[HSE] a Si vacancy near the interface of SiO2 on 4H-SiC(1-100), 0.2 Å into the 4H-SiC from interface 2, at a site bonded to 3 C + 1 O (remark: one site in one model; the defect moves or rebonds away from this site; this method missed its lab check): Hubbard U of the defect level, U_eff, with q = +1 as the middle charge state = 0.65 eV
[HISS] interstitial H near the interface of Al2O3 on Ge(001), 0.7 Å into the amorphous Al2O3 from interface 1, the upper (001) face of Ge against Al2O3, bonded to 1 O at charge +1, bonded to 1 O at charge -1 (remark: one site in one model; includes a wider rearrangement of the stack; the H stays a proton, with its electrons on the stack's own atoms; its depth differs with its charge; the same calculation in HSE06 missed its lab check): Hubbard U of the defect level, U_eff, with q = 0 as the middle charge state = -3.34 eV
[r²SCAN] N_O defect near the interface between amorphous Al₂O₃ and the amorphous InGaZn₄O₇ beneath it, 2.3 Å into the amorphous Al2O3 from interface 1, at a site bonded to 4 Al (remark: one site in one model; includes a wider rearrangement of the stack; not converged with the cell's size; its depth differs with its charge; the same calculation in HSE06 missed its lab check): Hubbard U of the defect level, U_eff, with q = +3 as the middle charge state = 0.22 eV, Hubbard U of the defect level, U_eff, with q = +2 as the middle charge state = -0.53 eV, Hubbard U of the defect level, U_eff, with q = +1 as the middle charge state = 0.02 eV
[HISS] a Si vacancy near the interface of SiO2 on Si0.75Ge0.25(001) strained to Si, 5.0 Å into the Si0.75Ge0.25 from interface 1, at a site bonded to 1 Ge + 3 Si (remark: one site in one model; a nearby site is lower; a lower state of another sort isn't counted; not converged with the cell's size; the same calculation in HSE06 missed its lab check): Hubbard U of the defect level, U_eff, with q = 0 as the middle charge state = -0.05 eV, Hubbard U of the defect level, U_eff, with q = -1 as the middle charge state = 0.67 eV
[HISS] interstitial oxygen near the interface between amorphous HfO₂ and the underlying amorphous SiO₂, 3.4 Å into the amorphous HfO2 from interface 2, bonded to 2 O at charge +2, bonded to 4 Hf at charge -2 (remark: one site in one model; its depth differs with its charge; the same calculation in HSE06 missed its lab check): Hubbard U of the defect level, U_eff, with q = 0 as the middle charge state = 2.75 eV
[TASK] Sn on Ga's site near the interface of amorphous Al2O3 on amorphous InGa3Zn2O8, 0.7 Å into the amorphous InGa3Zn2O8 from interface 1, at a site bonded to 4 O (remark: one site in one model; includes a wider rearrangement of the stack; not converged with the cell's size; the same calculation in HSE06 missed its lab check): Hubbard U of the defect level, U_eff, with q = 0 as the middle charge state = -0.69 eV
[TASK] Hf on Si's site near the interface of HfO2 on Si(001), 0.4 Å into the amorphous HfO2 from interface 2, the lower (001) face of Si against HfO2, at a site bonded to 2 O + 2 Si (remark: one site in one model; includes a wider rearrangement of the stack; not converged with the cell's size; the same calculation in HSE06 missed its lab check): Hubbard U of the defect level, U_eff, with q = +1 as the middle charge state = 0.38 eV
[HSE] interstitial O in amorphous In-Ga oxide (In:Ga = 2:1), at a site where it rests at charge 0 as a peroxide ion, with O bonded to In at 2.18 Å, In at 2.23 Å, In at 2.26 Å, and O bonded to In at 2.17 Å, In at 2.43 Å, In at 2.56 Å (remark: a learned potential made the glass; not checked against measurements, and a related check on crystals missed; a single hole may be bound too weakly; one site in one model; a lower form of another sort isn't counted): effective electron correlation energy (U) = -1.38 eV
[r²SCAN] interstitial C near the interface of Al2O3 on 4H-SiC(0001), 4.4 Å into the amorphous Al2O3 from interface 2, the C face, (000-1), of 4H-SiC against Al2O3, bonded to 1 Al + 2 O at charge +2, bonded to 3 Al + 1 O at charge -2 (remark: one site in one model; includes a wider rearrangement of the stack; not converged with the cell's size; the same calculation in HSE06 missed its lab check): Hubbard U of the defect level, U_eff, with q = +1 as the middle charge state = -0.70 eV, Hubbard U of the defect level, U_eff, with q = 0 as the middle charge state = 0.61 eV
[r²SCAN] interstitial oxygen near the interface between amorphous HfO₂ and the underlying amorphous In₂O₃, 5.0 Å into the amorphous In2O3 from interface 2, bonded to 2 In + 1 O at charge +2, bonded to 3 In at charge -2 (remark: one site in one model; includes a wider rearrangement of the stack; the defect moves or rebonds away from this site; not converged with the cell's size; its depth differs with its charge; the same calculation in HSE06 missed its lab check): Hubbard U of the defect level, U_eff, with q = +1 as the middle charge state = -0.77 eV, Hubbard U of the defect level, U_eff, with q = 0 as the middle charge state = 1.04 eV
[HSE] interstitial H near the interface of HfO2 on Ga-terminated GaAs(001), 2.5 Å into the GaAs from interface 2, the lower cation-terminated (001) face of GaAs against HfO2, bonded to 1 As at charge +1, bonded to 1 Ga at charge -1 (remark: one site in one model; its depth differs with its charge; this method missed its lab check): Hubbard U of the defect level, U_eff, with q = 0 as the middle charge state = -0.51 eV
[r²SCAN] missing In atom near the interface of Al₂O₃ on In₀.₅Ga₀.₅As(001) terminated by cations, 3.3 Å into the In0.5Ga0.5As from interface 2, the lower cation-terminated (001) face of In0.5Ga0.5As against Al2O3, at a site bonded to 4 As (remark: one site in one model; the defect moves or rebonds away from this site; includes a wider rearrangement of the stack; the same calculation in HSE06 missed its lab check): Hubbard U of the defect level, U_eff, with q = +1 as the middle charge state = 0.76 eV, Hubbard U of the defect level, U_eff, with q = 0 as the middle charge state = -0.59 eV